SevenNet-l3i5 (machine-learned potential) gives Ba2HfZrAu4Ga4 [No. 44] a bulk modulus of 61 GPa.
DFT-PBEsol gives HgO [No. 160] (remark: without LO-TO splitting) a top optical phonon of 298 cm-1.